Computed values

formula  space group  system  theory  remark  formation energy [eV]
monoclinic ordered MnSe₀.₅Te₀.₅  Cm  neutral Te monovacancy (V(Te)), 32-atom cell, from the pure elements  LDA  doubtful: it includes the strain energy of another functional's geometry  3.3
rhombohedral ordered Hf₁.₅Zr₀.₅Mo₀.₅W₀.₅N₃  R3  neutral Zr monovacancy (V(Zr)), 48-atom cell, from the pure elements  r2SCAN  doubtful: the cell's symmetry or starting geometry may have kept it from a lower structure  1.5
Y2ScAlN4  P2/m  neutral Al-on-Y antisite (site 1 of 2), 32-atom cell, from the pure elements  RPBE  doubtful: it includes the strain energy of another functional's geometry  1.5
rhombohedral Al₄HfZrC₅  R3m  neutral Al monovacancy (V(Al)) (site 2 of 4), 33-atom cell, from the pure elements  PBEsol  doubtful: it includes the strain energy of another functional's geometry  6.3
In2AlN3  Cm  neutral N vacancy (site 4 of 6), 24-atom cell, from the pure elements  r²SCAN+D4  doubtful: it includes the strain energy of another functional's geometry  1.8
monoclinic Hf₄TiC₂N₃  Cm  neutral Ti-on-Hf antisite (Ti(Hf)) (site 3 of 4), 30-atom cell, from the pure elements  PBE  doubtful: it includes the strain energy of another functional's geometry  0.3
ScInN2  R-3m  neutral N vacancy, 28-atom cell, from the pure elements  PBEsol  -  2.9
Al2PAs  R3m  neutral P-on-Al antisite (next to 3 As and 1 P), 28-atom cell, from the pure elements  PET-OMat-S (machine-learned potential)  -  2.7
trigonal WNbSe₂Te₂  P3m1  neutral Nb monovacancy (V(Nb)), 24-atom cell, from the pure elements  optB88-vdW  doubtful: it includes the strain energy of another functional's geometry  2.4
ilmenite NaSbO3  R-3  neutral Sb vacancy, 40-atom cell, from the pure elements  LDA  doubtful: it includes the strain energy of another functional's geometry  12.9
half-Heusler MnPtSb  -  neutral Sb-on-Pt antisite (Sb(Pt)), 24-atom cell, from the pure elements  MACE-MPA-0 (machine-learned potential)  -  3.7
delafossite CuInO₂  R3̄m  neutral In-on-Cu antisite (In(Cu)), under -2% of biaxial strain in the (0001) plane, 28-atom cell, from the pure elements  PBE  -  0.2